According to r2SCAN shifted to the HSE06 gap, V$_2$Nb$_2$SrO$_{11}$ in Cm, No. 8 has a n(0) of 2.10, an optical permittivity ε$_{opt}$ of 4.42, a RI at 589 nm of 2.18, a long-wavelength Δn of 0.010, a refractive-index anisotropy at 589 nm of 0.020 and a reciprocal dispersive power of 18.
According to r2SCAN+rVV10 shifted to the HSE06 gap, C$_{16}$H$_{20}$N$_2$ in P2$_1$/c, No. 14 has a n(0) of 1.78, an optical permittivity ε$_{opt}$ of 3.18, a RI at 589 nm of 1.84, a long-wavelength Δn of 0.179, a refractive-index anisotropy at 589 nm of 0.210 and a reciprocal dispersive power of 18.
At the r2SCAN+U shifted to the HSE06 gap level, CoCO$_3$ in Cmcm, No. 63 shows a n(0) of 1.79, an optical permittivity ε$_{opt}$ of 3.21, a RI at 589 nm of 1.82, a long-wavelength Δn of 0.201, a refractive-index anisotropy at 589 nm of 0.214 and a reciprocal dispersive power of 42. When CoCO3 (calcite type, R-3c) is measured, the refractive index is 1.855 (at 589 nm, in the basal plane). When CoCO3 (phase not stated) is measured, the size of the birefringence is 0.00025 (single crystal, at 590 nm, 4.2 K, spontaneous magnetic birefringence in basal plane, light propagating along c).
According to r2SCAN shifted to the HSE06 gap, Ag$_3$InI$_6$O$_{18}$ in P-1, No. 2 has a n(0) of 2.04, an optical permittivity ε$_{opt}$ of 4.17, a RI at 589 nm of 2.10, a long-wavelength Δn of 0.109, a refractive-index anisotropy at 589 nm of 0.120 and a reciprocal dispersive power of 23.